{"formula": "Mn5Si3-type Y5Si3(0001) surface", "xc": "PBE", "surface energy [J/m2]": 1.1}
{"formula": "CsIrSn4", "sg": "I4/mcm", "case": "(001) surface", "xc": "PBE", "surface energy [J/m2]": 0.2}
{"formula": "B2 LaAg(110) surface", "xc": "PBE", "surface energy [J/m2]": 0.7}
{"formula": "BaLa2PdO5(110) surface", "sg": "P4/mbm, #127", "xc": "r2SCAN", "surface energy [J/m2]": 1.3}
{"formula": "MoAl12(111) surface", "sg": "Im-3, #204", "xc": "r2SCAN", "surface energy [J/m2]": 1.3}
{"formula": "BaLaRh2Si2(001) surface", "sg": "P4mm, #99", "xc": "r2SCAN+rVV10", "surface energy [J/m2]": 0.4}
{"formula": "CrB-type ZrSi(010) surface", "xc": "r2SCAN+rVV10", "surface energy [J/m2]": 2.4}
{"formula": "LaRu4B4(110) surface", "sg": "P4_2/n, #86", "case": "same facet, different termination", "xc": "PBE", "surface energy [J/m2]": 2.1}
{"formula": "Zr2Fe(110) surface", "sg": "I4/mcm, #140", "case": "alternative termination, non-spin-polarized", "xc": "PBE", "surface energy [J/m2]": 1.8}
{"formula": "AcMgSi(10-12) surface", "sg": "P6_3/mmc, #194", "xc": "r2SCAN", "surface energy [J/m2]": 0.8}
{"formula": "LuSI", "sg": "Pmmn", "case": "(001) surface", "xc": "r2SCAN+rVV10", "surface energy [J/m2]": 0.1}
{"formula": "PtTh2N2(01-11) surface", "sg": "P-3m1, #164", "xc": "r2SCAN", "surface energy [J/m2]": 0.9}
{"formula": "Li2Ce4N4Se3(0001) surface", "sg": "R3m, #160", "xc": "r2SCAN+rVV10", "surface energy [J/m2]": 0.3}
{"formula": "NiSi3As(0001) surface", "sg": "P-3m1, #164", "case": "spin-restricted", "xc": "r2SCAN", "surface energy [J/m2]": 0.0}
{"formula": "Pt3Pb2", "sg": "P-3m1", "case": "(0001) surface", "xc": "r2SCAN+rVV10", "surface energy [J/m2]": 0.5}
{"formula": "NbOs(110) surface", "sg": "Pm-3m, #221", "xc": "PBE", "surface energy [J/m2]": 1.9}